Computed values

formula & space group & system & method & remark & result \\
\hline
AlTi₂ & P6₃/mmc & (10-10) surface plane, thickness t = 11.7 Å & PET-OMat-S (machine-learned potential) & - & surface formation energy 2.1 J m⁻² \\
Sc5RhGa4 & P4/mmm & (110) surface, 7.0 Å film & r2SCAN & - & E_vac − EF 4.0 eV \\
Pt5S4Se3Te3 & P1 & neutral Pt vacancy (next to 2 S, 2 Se and 2 Te), 30-atom cell & r2SCAN+D3(BJ)-ATM+SOC & doubtful: the cell, or its vacuum, may be too small for this result & D(E) averaged from about 0.4 eV below to about 0.4 eV above EF 0.212 states/eV per atom \\
MnGdCsSe₃ & Cmcm & Cl_Se (next to 2 Mn), substituted fraction x = 1/18 & r2SCAN & not the ground state & computed widest gap in the density of states around EF 1.300 eV; computed HOMO-LUMO gap 0.000 eV \\
FeCoScSi₂ & I-4m2 & Os_Fe, substituted fraction x = 1/5 & r2SCAN & - & length of lattice vector a 3.839 Å; c 9.362 Å; average distance from the impurity site to the 4 nearest atoms 2.313 Å; volume change per atom 1.804 % \\
InPt₂Mg & I4/mmm & - & PET-OMat-S (machine-learned potential) & - & formation enthalpy -0.7 eV atom⁻¹ \\
CrRu2Zn & P4/mmm & (110) surface, 6.1 Å film & r2SCAN & - & D(E) averaged from about 0.2 eV below to about 0.2 eV above EF 1.053 states/eV per atom \\
Rh₃ScB₄ & P6₃/m & - & r2SCAN & - & length of lattice vector a 7.690 Å; c 3.289 Å \\
Mo₃W₂Nb & Cmmm & (010) surface plane, thickness t = 9.5 Å & HSE12s+SOC & doubtful: it includes the strain energy of another functional's geometry & surface formation energy 4.4 J m⁻² \\
InAu₅Ca₄ & P4/mmm & - & r2SCAN & - & average volume per atom 23 Å^3/atom \\
ZrHfS₂Se₂ & P2₁/m & Se_Hf×, 24 atoms/cell & r2SCANh & - & computed widest gap in the density of states around EF 1.570 eV; computed HOMO-LUMO gap 1.570 eV \\
CoRuMnV & F-43m & (110) surface plane, thickness t = 8.2 Å & r2SCAN+rVV10 & doubtful & E_vac − EF 4.8 eV \\